{"formula": "Nb2EuBa3O9", "sg": "P-3m1", "xc": "r²SCAN", "Eu magnetic moment [μ_B]": 6.38, "Nb magnetic moment [μ_B]": 0.08}